Calculated properties

PBEsol predicts that a (001)-oriented Fe₅Co₆Si surface (Immm) (11.8 Å thick film) has a γ_surf of 2.69 J/m2.

r2SCAN predicts that a (110)-oriented Sc₅PtAu₄ surface (P4/mmm) (4.7 Å thick film) has a γ_surf of 1.23 J/m2.

PBEsol predicts that a (001)-oriented Ti₂Sn surface (I4/mmm) (18.0 Å thick film) has a γ_surf of 2.84 J/m2.

HSE12s predicts that a (101)-oriented CoCuSn₄ surface (P4/mmm) (7.2 Å thick film) (remark: doubtful: it includes the strain energy of another functional's geometry) has a γ_surf of 0.60 J/m2.

PBEsol gives a (112̄0)-oriented MgHf₂C surface (R3m) (9.8 Å thick film) a γ_surf of 2.10 J/m2.

HSE06 gives the (110) surface of Mg3ZrAu2 (Pmc21) (8.1 Å film) (remark: doubtful: it includes the strain energy of another functional's geometry) a γ_surf of 1.18 J/m2.

PET-OMat-S (machine-learned potential) predicts that the (0001) surface of Mg3BN3 (P63/m) (6.7 Å film) has a γ_surf of 0.62 J/m2.

r2SCAN predicts that a (001)-oriented Sr₈Ca surface (I4/mmm) (5.9 Å thick film) has a γ_surf of 0.37 J/m2.